cubic Rh6Hf2C (space group Fm-3m, #225) was studied in HSE06, where its average DOS within approximately ±0.2 eV of the Fermi level equals 0.531 states/eV per atom.
Within rMS-RPBEl, tetragonal ordered Ba0.5Sr0.5Cu (space group P4/mmm, #123) is found to have an average DOS within approximately ±0.2 eV of the Fermi level of 0.787 states/eV per atom and an average electron speed at the Fermi level of 4.479 10⁵ m/s.
triclinic TaVGe4 (space group P-1, #2) was studied in r²SCAN+SOC, where its mean atomic volume equals 15 Å^3/atom.
Within LDA, hexagonal MoSTe (space group P-6m2, #187) (remark: doubtful: it includes the strain energy of another functional's geometry) is found to have a ΔH_f of -0.6 eV/atom.
Within HSE06, orthorhombic PdRb2Cl2FBr (space group Amm2, #38) is found to have a mean atomic volume of 31 Å^3/atom.
Within revTPSS, ZnTi2N MAX phase (remark: doubtful: it includes the strain energy of another functional's geometry) is found to have a ΔH_f of -1.1 eV/atom.
Within r²SCAN, GeSiO4 (space group Cmmm) (+3% shear strain between [001] and [100]) is found to have an average nearest-neighbour interatomic distance of 1.800 Å, a minimum distance from Si to its nearest neighbors of 1.794 Å and a longest Si–X distance (X = first-shell neighbor) of 1.795 Å.
cubic Al4CdCa (space group F-43m, #216) was studied in PET-OMAD-S (machine-learned potential), where its Voigt–Reuss–Hill shear modulus equals 11.67 GPa, its polycrystalline Young's modulus (Hill) equals 32.83 GPa, its c11 equals 77.00 GPa, its c12 equals 49.07 GPa, its c44 equals 10.35 GPa and its VRH Poisson's ratio equals 0.406.
Within PET-OMAD-S+D3(BJ) (machine-learned potential), rhombohedral ZrS2 (space group R-3m, #166) (-0.5% biaxial strain in the (0001) plane) is found to have a frequency of the lowest Γ-point optical mode (negative values denote imaginary frequencies) of 27.62 cm^-1.
Within rVV10, Sn3SSe2Te3 (space group P3m1) (on the lattice of Pt3SSe2Te3) (remark: without LO-TO splitting) is found to have a highest phonon wavenumber at q = 0 (without LO–TO splitting) of 256 cm^-1.
orthorhombic GaRuAl (space group Cmcm, #63) was studied in optB88-vdW (remark: doubtful: it includes the strain energy of another functional's geometry), where its ΔH_f equals -0.5 eV/atom.
Within PBEsol, tetragonal PdNiPt4Fe6 (space group I4/mmm, #139) is found to have a bulk elastic modulus of 224 GPa.
Within LDA, Zr2VIn (space group P4/mmm) (on the lattice of Zr2TaIn) is found to have an average DOS within approximately ±0.2 eV of the Fermi level of 1.290 states/eV per atom, an average electron speed at the Fermi level of 2.277 10⁵ m/s and a highest spin moment of any atom of 0.001 μB.
Within MACE-MPA-0+D3(BJ) (machine-learned potential), monoclinic Zr2HfS4Se2 (space group Cm, #8) is found to have a ΔH_f of -1.6 eV/atom.
Within HSE06, trigonal PbGe2Si5 (space group P3m1, #156) is found to have an average DOS within approximately ±0.2 eV of the Fermi level of 0.142 states/eV per atom, a Voigt–Reuss–Hill shear modulus of 43.18 GPa, a polycrystalline Young's modulus (Hill) of 108.9 GPa, a c11 of 136.2 GPa, a c12 of 54.59 GPa and a c13 of 35.13 GPa.
Within r²SCAN, hexagonal Ru7Mo (space group P-6m2, #187) is found to have a mean atomic volume of 14 Å^3/atom.
orthorhombic GaS (space group Pnnm, #58) was studied in PET-OMAD-S (machine-learned potential), where its ΔH_f equals -0.6 eV/atom. Experiment gives GaS (P63/mmc) a formation enthalpy of -209.3 kJ/mol (298 K).
Within LDA, rhombohedral BiNaSeTe (space group R3m, #160) is found to have a ΔH_f of -0.6 eV/atom.
monoclinic CaSbO2Cl (space group P2_1/m, #11) (+2% biaxial strain in the (001) plane, other dimensions held) was studied in PBEsol, where its ε_s equals 16.
hexagonal SnCuHf (space group P6_3mc, #186) (+2% uniaxial strain along [1-100]) was studied in r²SCAN+SOC, where its average DOS within approximately ±0.2 eV of the Fermi level equals 0.344 states/eV per atom.
MoSi2-type AlAu2 (space group I4/mmm, #139) (+0.5% biaxial strain in the (001) plane) was studied in SOGGA, where its average DOS within approximately ±0.2 eV of the Fermi level equals 0.242 states/eV per atom, its average electron speed at the Fermi level equals 11.37 10⁵ m/s, its total energy per atom referenced to zero strain equals 0.417 meV per atom and its ⟨σ_∥⟩ (tension positive) equals 0.810 GPa.
Within PBEsol, orthorhombic Pb2MgS2Se (space group Immm, #71) (remark: without LO-TO splitting) is found to have a highest phonon wavenumber at q = 0 (without LO–TO splitting) of 215 cm^-1.
Ba2MoCuN (space group P4/mmm) was studied in PBEsol (remark: doubtful: the result may have an error that comes from the set-up or the analysis), where its highest spin moment of any atom equals 0.843 μB.
Within GLLB-SC, orthorhombic ordered Ba0.75Ca0.25Se (space group Cmmm, #65) (remark: doubtful) is found to have an effective mass of electrons of 0.44 mₑ.